Simulation summary

crystal, symmetry, system, method, result
ordered In0.75Ga0.25P, P3m1, "+2% uniaxial strain along [1-100], other dimensions held", DFT-r2SCAN, average nearest-neighbor distance 2.499 Å; minimum first-shell distance around P 2.379 Å; longest P bond length in the first coordination shell 2.576 Å
LiCoTaO4, P4322, -, PBE+U, magnetization M 0.00 μ_B/atom
Fe5Co2MnNi2, P4/mmm, -3% uniaxial strain along [100], CHGNet 0.3.0 (machine-learned potential), E_strained − E_unstrained -1.828 meV atom⁻¹; stress along the uniaxial loading direction (positive for tension) 1.613 GPa
Chevrel-phase LiMo6Se8, -, -4.5% biaxial strain in the (0001) plane, GFN1-xTB (tight binding), D(E) averaged from about 0.4 eV below to about 0.4 eV above E_F 0.673 states/eV per atom; E_strained − E_unstrained 21.15 meV atom⁻¹; mean in-plane stress (negative in compression) -4.181 GPa
SrO2, I4/mmm, -, PBE0, calculated band gap E_g 5.45 eV
Fe2Co3Ni3, P-4m2, +0.5% biaxial strain in the (001) plane, DFT (LDA), cell length a 3.480 Å; length of lattice vector c 6.765 Å; theoretical density 9.419 g/cc; average nearest-neighbor distance 2.419 Å; minimum first-shell distance around Co 2.418 Å; longest Co bond length in the first coordination shell 2.460 Å
HfTiV2O8, Imm2, +1.6% biaxial strain in the (001) plane, DFT (LDA), magnetization M 0.17 μ_B/atom
SrCdZnAs2, P3m1, -, PBEsol+U, calculated min. direct gap 0.207 eV